Computed values

Formula  System  Functional  Remark  Shortest Cl(adsorbate)-W(surface) bond length [Å]  Shortest Hf(adsorbate)-O(surface) bond length [Å]  Maximum adsorption-induced Hf–Cl bond length change [Å]
HfCl4 over W(110) half covered by a (2×1) O adlayer in threefold hollows  associative (non-dissociative) adsorption at 0.88 nm⁻²  r2SCAN+rVV10  partly dissociated, with a bond stretched by over 18%; at best metastable, as a reacted form is lower in r2SCAN+rVV10  2.54  2.08  0.415